PBEsol run on MgCdS2 in P3m1 finished: softest optical mode frequency at q = 0 (negative if unstable) = 59.64 cm⁻¹
PBEsol+D3(BJ) run on I (iodine) in I4/mmm, no. 139 finished: electronic density of states near the Fermi level (within about 0.2 eV) = 0.463 states/eV per atom, average v_F = 13.05 10⁵ m/s